We ran r2SCAN, harmonic on orthorhombic CrN<sub>2</sub>Ti (space group Cmcm) and found that its highest phonon at Γ without the LO shift by r2SCAN is 666 cm⁻¹, its most imaginary phonon (negative, or 0 if there is none) by r2SCAN is -111 cm⁻¹, its lowest optical phonon at Γ (negative if imaginary) by r2SCAN is -111 cm⁻¹, its top of the phonon spectrum by r2SCAN is 676 cm⁻¹ and its lowest phonon among the waves that double the cell (negative if imaginary) by r2SCAN is -57 cm⁻¹.